Crystal  System  Theory  Remark  Result
amorphous indium-zinc oxide (2:1 In:Zn)  In atom (bonded to 5 O; to 6 O without the defect; 2.43 Å from the defect) at an O vacancy holding two H (charge 0; as two H on metals; the missing O was bonded to 4 In; nearest metals In at 1.9 Å, In at 2.1 Å, In at 2.4 Å, In at 2.6 Å and In at 3.4 Å)  HSE06 on r²SCAN geometries  such values missed their lab check, which had only other elements; a learned potential made the glass  ¹¹⁵In NQCC (C_Q) 272 MHz
a-InGaZnO (In:Ga:Zn = 3:1:1)  In atom (bonded to 5 O; to 6 O without the defect; 2.84 Å from the defect) at an O vacancy holding one H (charge -1; as H on metal; the missing O was bonded to 2 In and 2 Zn; nearest metals Zn at 1.7 Å, Zn at 1.9 Å, In at 2.4 Å, Zn at 2.5 Å and Ga at 3.2 Å)  HSE06 on r²SCAN geometries  such values missed their lab check, which had only other elements; a learned potential made the glass; it may ionize in a larger cell; metals trap two of the electrons, and in HSE06 such forms are almost never as stable as charge +1; includes a lasting rearrangement of the glass  ¹¹⁵In NQCC (C_Q) -99 MHz
amorphous In-Ga oxide (In:Ga = 1:5)  In atom (bonded to 6 O; 2.77 Å from the defect) at an O vacancy (charge 0; the missing O was bonded to 2 In and 2 Ga; nearest metals Ga at 1.0 Å, Ga at 2.2 Å, In at 2.2 Å, In at 2.8 Å and Ga at 3.2 Å)  DFT-r2SCAN  such values missed their lab check, which had only other elements; a learned potential made the glass  ¹¹⁵In NQCC (C_Q) -197 MHz; electric-field-gradient (EFG) asymmetry η 0.87
amorphous indium-zinc oxide (5:1 In:Zn)  In atom (bonded to 6 O; 2.74 Å from the defect) at an O vacancy holding one H (charge +1; as H on metal; the missing O was bonded to 4 In; nearest metals In at 2.0 Å, In at 2.4 Å, In at 2.5 Å, In at 2.7 Å and Zn at 3.1 Å)  HSE06 on r²SCAN geometries  such values missed their lab check, which had only other elements; a learned potential made the glass  ¹¹⁵In NQCC (C_Q) 275 MHz
a-InGaZnO (In:Ga:Zn = 10:1:1)  In atom (bonded to 5 O at 2.06 to 2.29 Å), sample 5, generated by quenching, no defect introduced  DFT-r2SCAN  such values missed their lab check, which had only other elements; a learned potential made the glass  ¹¹⁵In NQCC (C_Q) 241 MHz; electric-field-gradient (EFG) asymmetry η 0.87
InGaZnO4 (amorphous)  In atom (neighbours O at 2.10, 2.20, 2.23, 2.24 and 2.41 Å; H at 1.80 Å; nearest metal Zn at 3.09 Å; 1.8 Å from the defect) at an O vacancy with one H 3.4 Å away (charge -1; as H on metal; the missing O was bonded to 3 In and 1 Ga; the metals nearest to the vacant site are Ga at 1.5 Å, Zn at 1.9 Å, Ga at 2.2 Å, Zn at 3.2 Å and Ga at 3.3 Å)  HSE06 on r²SCAN geometries  such values missed their lab check, which had only other elements; a learned potential made the glass; metals trap two of the electrons, and in HSE06 such forms are almost never as stable as charge +1  ¹¹⁵In NQCC (C_Q) -302 MHz; electric-field-gradient (EFG) asymmetry η 0.73
a-InGaZnO (In:Ga:Zn = 3:2:1)  In atom (bonded to 6 O; 3.88 Å from the defect) at interstitial H (charge -1; as H on metal; nearest metals Ga at 1.6 Å, In at 2.3 Å, Zn at 2.7 Å, In at 2.8 Å and In at 3.3 Å)  DFT-r2SCAN  such values missed their lab check, which had only other elements; a learned potential made the glass; usually not the lowest form at this charge  ¹¹⁵In NQCC (C_Q) -294 MHz; electric-field-gradient (EFG) asymmetry η 0.48
amorphous indium-zinc oxide (1:2 In:Zn)  In atom (bonded to 6 O; 2.59 Å from the defect) at interstitial H (charge -1; as a hydroxyl; nearest metals In at 2.5 Å, In at 2.6 Å, In at 2.8 Å, In at 2.9 Å and In at 3.3 Å)  DFT-r2SCAN  such values missed their lab check, which had only other elements; a learned potential made the glass; metals trap two of the electrons, and in HSE06 such forms are almost never as stable as charge +1; includes a lasting rearrangement of the glass; the sign means little, as η is near 1  ¹¹⁵In NQCC (C_Q) -157 MHz; electric-field-gradient (EFG) asymmetry η 0.93
amorphous In-Ga-Zn oxide (In:Ga:Zn = 2:3:1)  In atom (with a share of the trapped electrons; neighbours O at 2.05, 2.13 and 2.18 Å; nearest metal Ga at 2.58 Å; 2.48 Å from the defect) at an O vacancy holding one H (charge -1; as H on metal; the missing O was bonded to 3 In; nearest metals In at 1.8 Å, In at 2.3 Å, In at 2.5 Å, Zn at 2.9 Å and Ga at 3.0 Å)  LAK on r²SCAN geometries  such values missed their lab check, which had only other elements; a learned potential made the glass; metals trap two of the electrons, and in HSE06 such forms are almost never as stable as charge +1  ¹¹⁵In NQCC (C_Q) -367 MHz; electric-field-gradient (EFG) asymmetry η 0.46
amorphous indium-zinc oxide (1:3 In:Zn)  In atom (bonded to 6 O; 3.49 Å from the defect) at interstitial H (charge +1; as a hydroxyl; nearest metals Zn at 2.2 Å, Zn at 2.5 Å, In at 2.7 Å, In at 2.8 Å and Zn at 2.8 Å)  DFT-r2SCAN  such values missed their lab check, which had only other elements; a learned potential made the glass; the sign means little, as η is near 1  ¹¹⁵In NQCC (C_Q) -200 MHz; electric-field-gradient (EFG) asymmetry η 0.99
amorphous indium-gallium oxide (2:1 In:Ga)  In atom (bonded to 5 O at 2.04 to 2.28 Å), sample 8, generated by quenching, no defect introduced  DFT-r2SCAN  such values missed their lab check, which had only other elements; a learned potential made the glass  ¹¹⁵In NQCC (C_Q) -186 MHz; electric-field-gradient (EFG) asymmetry η 0.81
amorphous indium-gallium oxide (1:2 In:Ga)  In atom (neighbours O at 2.12, 2.12, 2.15, 2.20, 2.23 and 2.38 Å; nearest metal Ga at 3.07 Å; 2.59 Å from the defect) at interstitial H (charge +1; as a hydroxyl; nearest metals Ga at 2.4 Å, Ga at 2.5 Å, In at 2.6 Å, Ga at 2.9 Å and In at 3.3 Å)  LAK on r²SCAN geometries  such values missed their lab check, which had only other elements; a learned potential made the glass; includes a lasting rearrangement of the glass  ¹¹⁵In NQCC (C_Q) 178 MHz; electric-field-gradient (EFG) asymmetry η 0.70
amorphous indium-gallium oxide (3:1 In:Ga)  In atom (bonded to 5 O; 3.70 Å from the defect) at an O vacancy (charge +2; the missing O was bonded to 4 In; nearest metals In at 2.1 Å, In at 2.2 Å, In at 2.4 Å, In at 2.6 Å and In at 3.5 Å)  HSE06 on r²SCAN geometries  such values missed their lab check, which had only other elements; a learned potential made the glass; the structure isn't a minimum in HSE06  ¹¹⁵In NQCC (C_Q) 301 MHz
a-InGaZnO (In:Ga:Zn = 1:3:2)  In atom (bonded to 6 O at 2.07 to 2.34 Å), sample 6, generated by quenching, no defect introduced  HSE06 on r²SCAN geometries  such values missed their lab check, which had only other elements; a learned potential made the glass  ¹¹⁵In NQCC (C_Q) 187 MHz
In2O3 (amorphous)  In atom (bonded to 5 O at 2.05 to 2.21 Å), sample 5, generated by quenching, no defect introduced  DFT-r2SCAN  such values missed their lab check, which had only other elements; a learned potential made the glass; the sign means little, as η is near 1  ¹¹⁵In NQCC (C_Q) 295 MHz; electric-field-gradient (EFG) asymmetry η 0.92
amorphous In-Ga-Zn oxide (In:Ga:Zn = 2:1:2)  In atom (bonded to 6 O at 2.15 to 2.41 Å), defect-free, quenched sample 7  DFT-r2SCAN  such values missed their lab check, which had only other elements; a learned potential made the glass; the sign means little, as η is near 1  ¹¹⁵In NQCC (C_Q) 151 MHz; electric-field-gradient (EFG) asymmetry η 0.97